We ran a mean-field microkinetic model on rev-vdW-DF2 (worse than guessing on published processes) on thermal ALD of RuSi on Ru/Si-terminated CsCl-type RuSi(110) from RuCp2, then SiH3Cl (doses: 10 Pa for 2 s then 100 Pa for 10 s, with 5 s purges) (remark: this model missed its lab check; growth from the precursor alone may be false; the model has no sink for the precursor's carbon, so any that stays limits growth; some by-products' volatility is assumed; saturation is unsure, as dense layers rebuild the surface; no growth of RuSi, with solid SiC favoured; that may be false, as this functional puts deposition too far uphill; not yet steady) and found that its net Ru loading per cycle at T = 300 °C is 0.0051 atoms/nm² and its net Si loading per cycle at T = 300 °C is 0.0076 atoms/nm².
We ran a mean-field microkinetic model on r2SCAN+rVV10//rev-vdW-DF2 (worse than guessing on published processes) on thermal ALD cycle RuH2(PF3)4/purge/O2/purge/CH3OH/purge for Ru growth on Ru(0001) (doses: 10 Pa for 2 s then 100 Pa for 10 s then 100 Pa for 10 s, with 5 s purges) (remark: this model missed its lab check; unlimited, CVD-like growth from an endless supply of gas, with solid C favoured; not yet steady) and found that its net Ru loading per cycle at T = 200 °C is 0.41 atoms/nm².